monoclinic barium disulfide (BaS₂) [C2/c] was studied in r²SCAN+rVV10, where its average second-order on-site IFC of Ba atoms equals 77 N/m and its average second-order on-site IFC of S atoms equals 110 N/m. artroeite (PbAl(OH)₂F₃) was studied in r²SCAN+rVV10, where its average second-order on-site IFC of Pb atoms equals 111 N/m, its average second-order on-site IFC of Al atoms equals 369 N/m, its average second-order on-site IFC of O atoms equals 416 N/m, its average second-order on-site IFC of H atoms equals 260 N/m and its average second-order on-site IFC of F atoms equals 120 N/m. Within r2SCAN, monoclinic MnPdTiSe₄ [Cm] is found to have an average second-order on-site IFC of Mn atoms of 74 N/m, an average second-order on-site IFC of Pd atoms of 83 N/m, an average second-order on-site IFC of Ti atoms of 127 N/m and an average second-order on-site IFC of Se atoms of 102 N/m. triclinic Zr₂MoO₆ [P1̄] was studied in r²SCAN+U, where its average second-order on-site IFC of Zr atoms equals 340 N/m, its average second-order on-site IFC of Mo atoms equals 386 N/m and its average second-order on-site IFC of O atoms equals 213 N/m. YB6 [Pm-3m] was studied in r2SCAN, where its average second-order on-site IFC of Y atoms equals 20 N/m and its average second-order on-site IFC of B atoms equals 372 N/m. hexagonal Y₃NiAlS₇ [P6₃] was studied in r2SCAN, where its average second-order on-site IFC of Y atoms equals 118 N/m, its average second-order on-site IFC of Ni atoms equals 89 N/m, its average second-order on-site IFC of Al atoms equals 224 N/m and its average second-order on-site IFC of S atoms equals 126 N/m. Within r²SCAN+U, NiMn2Ti3(PO4)6 [R3] is found to have an average second-order on-site IFC of Ni atoms of 215 N/m, an average second-order on-site IFC of Mn atoms of 107 N/m, an average second-order on-site IFC of Ti atoms of 408 N/m, an average second-order on-site IFC of P atoms of 989 N/m and an average second-order on-site IFC of O atoms of 350 N/m. Within r2SCAN, monoclinic Ca₂InRhO₆ [P2₁/c] is found to have an average second-order on-site IFC of Ca atoms of 117 N/m, an average second-order on-site IFC of In atoms of 249 N/m, an average second-order on-site IFC of Rh atoms of 554 N/m and an average second-order on-site IFC of O atoms of 170 N/m. ZnCl2 [P42/nmc] was studied in r²SCAN+rVV10, where its average second-order on-site IFC of Zn atoms equals 126 N/m and its average second-order on-site IFC of Cl atoms equals 93 N/m. Within r²SCAN+U, NiNb2O6 [P321] is found to have an average second-order on-site IFC of Ni atoms of 203 N/m, an average second-order on-site IFC of Nb atoms of 460 N/m and an average second-order on-site IFC of O atoms of 218 N/m. Within r2SCAN, RbCd(CO3)F [P-6c2] is found to have an average second-order on-site IFC of Rb atoms of 46 N/m, an average second-order on-site IFC of Cd atoms of 146 N/m, an average second-order on-site IFC of C atoms of 888 N/m, an average second-order on-site IFC of O atoms of 390 N/m and an average second-order on-site IFC of F atoms of 57 N/m. tetragonal KAuSe₂ [P4/mbm] was studied in r²SCAN+rVV10, where its average second-order on-site IFC of K atoms equals 28 N/m, its average second-order on-site IFC of Au atoms equals 210 N/m and its average second-order on-site IFC of Se atoms equals 117 N/m. CsReO4 [Pnma] was studied in r2SCAN, where its average second-order on-site IFC of Cs atoms equals 30 N/m, its average second-order on-site IFC of Re atoms equals 1276 N/m and its average second-order on-site IFC of O atoms equals 303 N/m. Within r²SCAN+rVV10, monoclinic Cs₂La₂PaSe₆ [C2/m] is found to have an average second-order on-site IFC of Cs atoms of 27 N/m, an average second-order on-site IFC of La atoms of 116 N/m, an average second-order on-site IFC of Pa atoms of 176 N/m and an average second-order on-site IFC of Se atoms of 77 N/m. orthorhombic scandium(III) molybdate (Sc₂Mo₃O₁₂) [Pbcn] was studied in r2SCAN, where its average second-order on-site IFC of Sc atoms equals 229 N/m, its average second-order on-site IFC of Mo atoms equals 995 N/m and its average second-order on-site IFC of O atoms equals 264 N/m. monoclinic Mn₅CrO₈ [C2/m] was studied in r²SCAN+U, where its average second-order on-site IFC of Mn atoms equals 253 N/m, its average second-order on-site IFC of Cr atoms equals 344 N/m and its average second-order on-site IFC of O atoms equals 200 N/m. Within r2SCAN, vaesite (nickel disulphide) is found to have an average second-order on-site IFC of Ni atoms of 109 N/m and an average second-order on-site IFC of S atoms of 177 N/m. Within r²SCAN+U, monoclinic Nb₉MoO₂₅ [C2] is found to have an average second-order on-site IFC of Nb atoms of 456 N/m, an average second-order on-site IFC of Mo atoms of 927 N/m and an average second-order on-site IFC of O atoms of 213 N/m. CsNa3P4O12·4H2O [Imm2] was studied in r2SCAN, where its average second-order on-site IFC of Cs atoms equals 27 N/m, its average second-order on-site IFC of Na atoms equals 56 N/m, its average second-order on-site IFC of H atoms equals 279 N/m, its average second-order on-site IFC of P atoms equals 1034 N/m and its average second-order on-site IFC of O atoms equals 424 N/m. Within r2SCAN, YCu3O2(SeO3)2Cl [Pmmn] is found to have an average second-order on-site IFC of Y atoms of 172 N/m, an average second-order on-site IFC of Cu atoms of 212 N/m, an average second-order on-site IFC of Se atoms of 532 N/m, an average second-order on-site IFC of Cl atoms of 20 N/m and an average second-order on-site IFC of O atoms of 235 N/m. RbZr2(PO4)3 [R-3c] was studied in r2SCAN, where its average second-order on-site IFC of Rb atoms equals 36 N/m, its average second-order on-site IFC of Zr atoms equals 395 N/m, its average second-order on-site IFC of P atoms equals 1015 N/m and its average second-order on-site IFC of O atoms equals 347 N/m. groatite (NaCaMn₂(HPO₄)₂(PO₄)) was studied in r²SCAN+U, where its average second-order on-site IFC of Na atoms equals 40 N/m, its average second-order on-site IFC of Ca atoms equals 129 N/m, its average second-order on-site IFC of Mn atoms equals 145 N/m, its average second-order on-site IFC of H atoms equals 172 N/m, its average second-order on-site IFC of P atoms equals 1012 N/m and its average second-order on-site IFC of O atoms equals 349 N/m. tetragonal LaAcO₂Te [I4mm] was studied in r2SCAN, where its average second-order on-site IFC of La atoms equals 167 N/m, its average second-order on-site IFC of Ac atoms equals 182 N/m, its average second-order on-site IFC of O atoms equals 127 N/m and its average second-order on-site IFC of Te atoms equals 55 N/m. Within r2SCAN, trigonal CsAcMo₂O₈ [P3̄m1] is found to have an average second-order on-site IFC of Cs atoms of 24 N/m, an average second-order on-site IFC of Ac atoms of 179 N/m, an average second-order on-site IFC of Mo atoms of 992 N/m and an average second-order on-site IFC of O atoms of 244 N/m.